We ran HSE06 on KCd2Zn2As3 (space group R-3m, No. 166) and found that its calculated min. direct gap is 0.511 eV. When Mo3S3Se2Te (space group P3m1, No. 156) is calculated with LDA (remark: doubtful: the gap is so narrow that the bands may be crossed or inverted), the calculated min. direct gap is 0.427 eV.